Computed values

Cs2WO4 (Pnma) / r2SCAN+rVV10 / formation energy: -2.41 eV/atom
kesterite-type Ag2ZnGeS4, substitutional gallium on the zinc site (GaZn) / r2SCAN, against HSE06's band edges / defect's donor level, below the conduction-band bottom: 0.13 eV / defect's deepest level, from the nearer band edge: 0.13 eV
CaGaGe (P6_3/mmc) / rev-vdW-DF2 / net magnetic moment: 0.00 μB/atom
Cd2ZnS3 (Cc) / r2SCAN+rVV10 / density: 4.66 g/cm³ / energy above competing phases: 8 meV/atom / cohesive energy: 3.10 eV/atom